First-principles data

1. CoPd (P6̄m2): PBEsol unit-cell parameter a 2.657 Å, c-axis length 4.196 Å, crystal density 10.70 g/cm^3, avg. NN distance rNN 2.599 Å, minimum atomic pair distance r_min 2.599 Å
2. BSb, Si substituting for B (Si_B) in a sheet, substituted fraction x = 1/16: PBEsol unit-cell parameter a 3.719 Å, z_max − z_min of the atomic positions 1.399 Å, avg. dopant–NN distance (3 neighbors) 2.567 Å, relative change in area per atom 0.380 %
3. ThNiIn (P6̄2m): r2SCAN unit-cell parameter a 7.321 Å, c-axis length 4.154 Å, crystal density 10.48 g/cm^3, avg. NN distance rNN 2.851 Å, minimum atomic pair distance r_min 2.732 Å [measured: a = 7.367 Å (Fe2P type, along a)]
4. ordered MgGe₀.₅Si₀.₅N₂ (Pc): PBE unit-cell parameter a 5.125 Å, lattice parameter b 6.583 Å, c-axis length 5.421 Å, crystal density 3.729 g/cm^3, avg. NN distance rNN 1.870 Å, conventional unit cell angle β 90.03 degrees
5. CsSnI3 (P4/mbm): PBE unit-cell parameter a 8.748 Å, c-axis length 6.393 Å, crystal density 4.292 g/cm^3, avg. NN distance rNN 3.341 Å, average distance between Sn and its 6 nearest neighbours 3.182 Å [measured: a = 8.718, c = 6.191 Å (tetragonal perovskite, 350 K)]
6. ordered Mg₀.₇₅Zn₀.₂₅O (Pm3̄m): PBEsol unit-cell parameter a 4.231 Å
7. HfTaN2 (Amm2): PBEsol unit-cell parameter a 5.480 Å, lattice parameter b 9.081 Å, c-axis length 5.248 Å
8. Pb₃ZrTi₂O₉ (Cmm2): PBE unit-cell parameter a 5.574 Å, lattice parameter b 16.72 Å, c-axis length 4.594 Å
9. BiSbS₃ (Cm), Cd substituting for Bi (Cd_Bi) (3-fold site), substituted fraction x = 1/6: PBE+D3(BJ) unit-cell parameter a 14.38 Å, lattice parameter b 3.838 Å, c-axis length 8.578 Å, avg. dopant–NN distance (3 neighbors) 2.554 Å, relative change in volume per atom -2.467 %
10. Mg2CdZnS4 (R3m), Cl substituting for S (next to 3 Mg and 1 Zn), 1 in 16: r2SCAN unit-cell parameter a 3.994 Å, c-axis length 39.51 Å, avg. dopant–NN distance (4 neighbors) 2.766 Å, relative change in volume per atom 1.110 %
11. ordered Sc₀.₇₅In₀.₂₅N (I4/mmm), Y substituting for Sc (Y_Sc) (site 2 of 2), substituted fraction x = 1/12: PBE unit-cell parameter a 4.593 Å, c-axis length 9.212 Å, avg. dopant–NN distance (6 neighbors) 2.335 Å, relative change in volume per atom 1.814 %
12. TaTe₂, 2D sheet: PBEsol unit-cell parameter a 3.646 Å, avg. NN distance rNN 2.786 Å, z_max − z_min of the atomic positions 3.652 Å, average distance between Te and its 3 nearest neighbours 2.786 Å
13. ordered YSc₀.₅In₀.₅N₂ (R3m), O substituting for N (O_N) (next to 3 Sc and 3 Y), 25% O-doped: PBEsol unit-cell parameter a 3.329 Å, c-axis length 32.31 Å, avg. dopant–NN distance (6 neighbors) 2.366 Å, relative change in volume per atom -1.130 %
14. CdAs₂O₆ (P3̄1m): PBEsol unit-cell parameter a 4.881 Å, c-axis length 4.874 Å [measured: a = 4.83, c = 4.87 Å (PbSb2O6 type)]
15. CdHg₂Te₃ (C2), Ga substituting for Hg (Ga_Hg), substituted fraction x = 1/8: r2SCAN unit-cell parameter a 7.817 Å, lattice parameter b 4.689 Å, c-axis length 10.63 Å, avg. dopant–NN distance (2 neighbors) 2.657 Å, relative change in volume per atom -1.518 %
16. Hf₄Ti₂C₃N₃ (C2/m): PBEsol unit-cell parameter a 10.48 Å, lattice parameter b 3.163 Å, c-axis length 8.937 Å, conventional unit cell angle β 115.6 degrees
17. BeCd₄Zn₃Te₈ (Pm): LDA unit-cell parameter a 7.527 Å, lattice parameter b 4.319 Å, c-axis length 14.29 Å
18. ordered In₁.₅Ga₀.₅O₃ (R3), Ge substituting for Ga (Ge_Ga), substituted fraction x = 1/4: PBE unit-cell parameter a 5.468 Å, c-axis length 14.47 Å, avg. dopant–NN distance (6 neighbors) 1.980 Å, relative change in volume per atom 0.698 %
19. Li2GaAlO4 (C2221), Zn substituting for Li (site 1 of 2), 1 in 8: PBEsol unit-cell parameter a 7.470 Å, lattice parameter b 7.505 Å, c-axis length 6.335 Å, avg. dopant–NN distance (4 neighbors) 2.025 Å, relative change in volume per atom 2.533 %
20. WSeS (P6̄m2): PBE+D3(BJ) unit-cell parameter a 3.214 Å, c-axis length 12.46 Å
21. ordered Sc₀.₆In₀.₄N (Immm): PBEsol unit-cell parameter a 3.220 Å, lattice parameter b 4.567 Å, c-axis length 16.01 Å, crystal density 6.130 g/cm^3, avg. NN distance rNN 2.242 Å, average distance between In and its 6 nearest neighbours 2.300 Å
22. ordered GeS₀.₂₅Se₀.₂₅Te₀.₅ (Pm), at a (010) biaxial strain of -1.5%, indices referred to the ordered structure's axes: PBEsol unit-cell parameter a 4.089 Å, lattice parameter b 4.033 Å, c-axis length 11.29 Å
23. SiC (Imm2): PBE unit-cell parameter a 2.923 Å, lattice parameter b 3.123 Å, c-axis length 14.16 Å
24. ordered BeIr₂Ga₀.₅Al₀.₅ (R3̄m), Ge substituting for Al (Ge_Al), substituted fraction x = 1/4: r2SCAN unit-cell parameter a 4.121 Å, c-axis length 20.20 Å, avg. dopant–NN distance (8 neighbors) 2.510 Å, relative change in volume per atom 0.205 %
25. Al4P3As (R3m), S substituting for P (site 2 of 3), 1 in 12: PBE unit-cell parameter a 3.934 Å, c-axis length 38.31 Å, avg. dopant–NN distance (4 neighbors) 2.462 Å, relative change in volume per atom -0.509 %
26. ThAu₂Al₂ (P4/nmm), La substituting for Th (La_Th), 10% La-doped: r2SCAN unit-cell parameter a 4.405 Å, c-axis length 10.41 Å, avg. dopant–NN distance (16 neighbors) 3.395 Å, relative change in volume per atom 0.326 %
27. ZrSSe (P3m1): PBE+D3(BJ) unit-cell parameter a 3.687 Å, c-axis length 5.884 Å, crystal density 4.847 g/cm^3, avg. NN distance rNN 2.598 Å, avg. interlayer spacing 5.884 Å
28. In2Ga2P3As (Cmm2), S substituting for As, 1 in 4: r2SCAN unit-cell parameter a 8.040 Å, lattice parameter b 8.152 Å, c-axis length 5.759 Å, avg. dopant–NN distance (4 neighbors) 2.549 Å, relative change in volume per atom 0.264 %
29. Co₂NiSi₆ (Immm): PBE unit-cell parameter a 3.801 Å, lattice parameter b 5.394 Å, c-axis length 11.42 Å, crystal density 4.895 g/cm^3, avg. NN distance rNN 2.323 Å, minimum atomic pair distance r_min 2.318 Å
30. InTe (I4/mcm): PBEsol unit-cell parameter a 8.334 Å, c-axis length 7.053 Å, crystal density 6.574 g/cm^3, avg. NN distance rNN 3.000 Å, minimum atomic pair distance r_min 2.830 Å [measured: a = 8.42, c = 7.12 Å (TlSe type (B37)), density 6.29 g/cm³ (tetragonal)]
31. GaAl4As5 (Cm), S substituting for As (next to 3 Al and 1 Ga), 1 in 15: PBEsol unit-cell parameter a 6.948 Å, lattice parameter b 20.06 Å, c-axis length 4.004 Å, avg. dopant–NN distance (4 neighbors) 2.458 Å, relative change in volume per atom -0.758 %
32. WMo₂Si₆ (C222): r2SCAN unit-cell parameter a 4.586 Å, lattice parameter b 7.940 Å, c-axis length 6.589 Å